Hf2GaC [R3m] | r2SCAN meta-GGA | density of states within about 0.4 eV of the Fermi energy 0.291 states/eV per atom
NiCu$_{5}$Al$_{2}$ [P4/mmm], neutral Al antisite on the Cu site (next to 4 Al, 6 Cu and 2 Ni), 32-atom supercell | OFR2 | density of states within about 0.4 eV of the Fermi energy 0.340 states/eV per atom
TaRh$_{2}$Ni [P4/mmm], neutral H at an interstitial site, 32-atom supercell | DFT (PBEsol) | density of states within about 0.4 eV of the Fermi energy 0.617 states/eV per atom
ordered CuGa$_{0.5}$Al$_{1.5}$ [P$\bar{4}$m2], neutral Al vacancy (site 2 of 3), 48-atom supercell | r2SCAN meta-GGA | density of states within about 0.4 eV of the Fermi energy 0.323 states/eV per atom
NbVRh$_{2}$In [I4mm] | LAK (remark: doubtful: the average over energy may be far from the value at the Fermi level itself, and can even change the other way) | density of states within about 0.4 eV of the Fermi energy 0.704 states/eV per atom
VMoIr$_{6}$ [P$\bar{6}$m2], neutral O at an interstitial site, 24-atom supercell | DFT (PBEsol) | density of states within about 0.4 eV of the Fermi energy 0.530 states/eV per atom
NiSn$_{2}$ [Fm$\bar{3}$m], neutral Sn self-interstitial, 24-atom supercell | r2SCAN+SOC (remark: doubtful) | density of states within about 0.4 eV of the Fermi energy 0.460 states/eV per atom
La$_{2}$AgGa$_{10}$ [C2/m], substitutional Zn on the Ga site (site 1 of 4), substituted fraction x = 1/40 | HSE06 hybrid DFT | density of states within about 0.4 eV of the Fermi energy 0.233 states/eV per atom